Calculated properties

According to DFT-LDA, Ga3ZnY2 (space group P3m1) has a density of states within about 0.2 eV of the Fermi level of 0.521 states/eV per atom.
At the HSE level, Cu2CaO3 (space group Pmmn) shows a theoretical band gap of 0.00 eV.
At the Stillinger-Weber (force field) level, HgZnS2 (space group Pna21) (+2% biaxial strain in the (001) plane) shows a lowest optical phonon at the zone centre (negative if imaginary) of 56.71 cm⁻¹.
At the HISS level, AuPd2Zr (space group I4/mmm) shows a volume of 16.6 Å³ per atom.
At the r²SCAN level, Cu4SnSiS6 (space group Cm) shows a highest zone-centre vibration of the computed cell of 523.2 cm⁻¹ and an energy of mixing from Cu2SiS3 and Cu2SnS3 in the Cmc21 structure of 6.590 meV/atom.
At the SG4 level, InAgSr (space group C2/m) shows a density of states within about 0.2 eV of the Fermi level of 0.571 states/eV per atom.
At the r²SCAN level, Sn2CdPbSe4 (space group C2/m) shows a volume of 27.0 Å³ per atom.
At the HSE level, Al3V2 (space group P4/m) shows a lowest optical phonon at the zone centre (negative if imaginary) of 179.8 cm⁻¹.
According to GGA-PBEsol, LiNa3Te2 (space group P-4m2) has an elastic Debye temperature of 202.0 K.
At the SevenNet-l3i5 (machine-learned potential) level, CsAgC2 (space group P4/mmm) shows an elastic constant C44 of 3.64 GPa and a Poisson's ratio (Hill average) of 0.287.
According to HSE, Sn2CdAs2 (space group R-3m) ([11-20]–[1-100] shear strain: +1.5%) has a theoretical band gap of 0.00 eV.
According to r2SCAN+D3(BJ), Zn2MgSe3 (space group P-4m2) has a theoretical smallest direct gap of 2.273 eV.
According to HSE, SrBa2As2 (space group P-3m1) (biaxially strained by +1.5% in the (0001) plane, cell otherwise fixed) (remark: without LO-TO splitting) has a highest zone-center phonon frequency of 134 cm⁻¹.
According to SevenNet-l3i5 (machine-learned potential), CoWZrSi2 (space group I-4m2) (remark: without LO-TO splitting) has a highest zone-center phonon frequency of 501 cm⁻¹.
According to r²SCAN, Ba3SrAg4Se6 (space group Cm) (-1.5% biaxial strain in the (100) plane) has a lowest optical phonon at the zone centre (negative if imaginary) of 38.10 cm⁻¹.
According to BLYP, Ga2ZnPdY (space group I-4m2) (remark: doubtful: it includes the strain energy of another functional's geometry) has a formation energy of -0.55 eV per atom.
At the r²SCAN level, SnAu (space group R-3m) shows a density of 11.42 g/cm³, a mean distance to the nearest neighbour of 2.853 Å, a lattice constant a of 3.848 Å and a lattice constant c of 10.74 Å. Experimentally, SnAu (δ, NiAs type, P63/mmc) has a density of 11.74 g/cm³.
According to rev-vdW-DF2, Al2NP (space group R3m) has an elastic constant C44 of 50.39 GPa, a Poisson's ratio (Hill average) of 0.278, a Vickers hardness (empirical estimate) of 8.668 GPa, a longitudinal speed of sound in a polycrystal of 8.334 km/s, a transverse speed of sound in a polycrystal of 4.621 km/s and an elastic Debye temperature of 617.6 K.
According to HSE, MgRuY2 (space group P4/mmm) has an elastic constant C13 of 39.81 GPa, an elastic constant C33 of 56.56 GPa, an elastic constant C44 of 39.87 GPa, a Poisson's ratio (Hill average) of 0.262, a longitudinal speed of sound in a polycrystal of 4.400 km/s and a transverse speed of sound in a polycrystal of 2.499 km/s.
According to GGA-PBEsol, GaNaS2 (space group I4/mcm) has a bulk modulus of 33 GPa.
According to DFT-LDA, AlZnPSe (space group R3m) has a hole mass (harmonic mean over directions) of 0.294 m_e.
According to rev-vdW-DF2, IrAgS2 (space group P-3m1) has a volume of 17.6 Å³ per atom.
At the r²SCAN level, Zn3MgS3Se (space group Amm2) (biaxially strained by -3% in the (001) plane, cell otherwise fixed) shows a lowest optical phonon at the zone centre (negative if imaginary) of 58.59 cm⁻¹, a mean electronic relative permittivity of 5.213 and a long-wavelength refractive index (mean over directions) of 2.283.
At the r²SCAN level, InLaOSe2 (space group P4/nmm) shows a lowest optical phonon at the zone centre (negative if imaginary) of -44.67 cm⁻¹.